{"compound": "Ca3O2(AsO4)", "space_group": "Cmc21", "method": "r2SCAN", "principal component of the electric field gradient at the arsenic site [×10²¹ V/m²]": -0.85, "As quadrupolar asymmetry parameter η_Q": 0.40, "As quadrupolar coupling constant C_Q (absolute value) [MHz]": 6.36, "highest pure quadrupole resonance frequency of arsenic [MHz]": 3.26}
{"compound": "NaTlPb2Cl6", "space_group": "R3, rhombohedral", "method": "r²SCAN+rVV10", "NN Na–Cl separation [Å]": 2.81, "NN Pb–Cl separation [Å]": 2.84, "NN Tl–Cl separation [Å]": 3.10}